First-principles data

Calculations on a (010)-oriented surface of monoclinic AgGa4Al3 in C2/m, no. 12 (d_slab = 4.3 Å) with DFT (PBEsol) yield a surface energy of 0.87 J/m².
With DFT-LDA, we obtain for a (11-20)-oriented surface of hexagonal Ca3SeC3 in P-6m2, no. 187 (d_slab = 10.1 Å) (remark: doubtful: it includes the strain energy of another functional's geometry) a surface energy of 1.02 J/m².